Computed values

With r2SCAN on r2SCAN+rVV10 geometries, we obtain for a surface Mo atom (bonded to 10 Mo, and to N of the adsorbate; 0.1 Å above the adsorbate-free surface's top heavy atom) beside intact adsorbed pyrrole on uncovered (110) face of molybdenum (θ = 0.89 nm⁻²) a ground-state partial charge on Mo from Bader analysis of 0.29 e and a Bader charge on Mo in the core-hole state, including the charge of the hole of -0.15 e.